DFT results

We ran HSE06 on a complex of a substitutional chlorine impurity at the oxygen site and the oxygen self-interstitial in corundum (alumina) (in its lowest form at each charge) (remark: not checked against measurements) and found that its change in formation energy at a hydrostatic volume change of -1.5% (charge -1, Fermi level at the valence band top) is 523 meV, its change in formation energy at a hydrostatic volume change of +1.5% (charge -1, Fermi level at the valence band top) is -517 meV, its change in formation energy at -2% biaxial strain in the (001) plane (charge -1, Fermi level at the valence band top) is 1132 meV, its change in formation energy at +2% biaxial strain in the (001) plane (charge -1, Fermi level at the valence band top) is -1331 meV, its change in formation energy at -1% strain under uniaxial stress along [100] in the most favourable orientation (charge -1, Fermi level at the valence band top) is 190 meV and its change in formation energy at +1% strain under uniaxial stress along [100] in the most favourable orientation (charge -1, Fermi level at the valence band top) is -241 meV.
We ran r2SCAN+rVV10 with PBEsol's Born charges and ε∞ on a (111) superlattice of perovskite SrTiO3 and LaAlO3 (2 and 2 cation planes in turn, stress-free, space group R3, pseudocubic axes a ≤ b ≤ c, single domain at 0 K and fixed strain) (remark: this method missed its lab check; functionals give different space groups; the cell is polar, so this may be a frozen ferroelectric's response; omits the quantum motion that keeps real SrTiO3 non-polar) and found that its mean static permittivity is 41.6, its static permittivity normal to the layers is 41.9, its static permittivity along a is 41.4, its static permittivity along b is 41.6 and its static permittivity along c is 41.7.